Task: estimate the GGA-PBEsol result for MoCo2Al (P4/mmm).
Answer: elastic constant C13 169.8 GPa, elastic constant C33 347.7 GPa, elastic constant C44 178.5 GPa, Poisson's ratio (Hill average) 0.254, longitudinal speed of sound in a polycrystal 7.066 km/s and transverse speed of sound in a polycrystal 4.056 km/s

Q: What does GGA-PBEsol give for the (110) surface of TiFe2Si (Fm-3m) (4.0 Å film) (remark: doubtful)?
A: The work function is 4.36 eV.